Simulation summary

r2SCAN+D3(BJ) gives BaSnS<sub>3</sub> [Pnma, No. 62] an E<sub>form</sub> of -1.45 eV atom⁻¹.

HSE06 gives Ti<sub>5</sub>In<sub>6</sub> [Immm, No. 71] (remark: doubtful: it includes the strain energy of another functional's geometry) an E<sub>form</sub> of -0.13 eV atom⁻¹.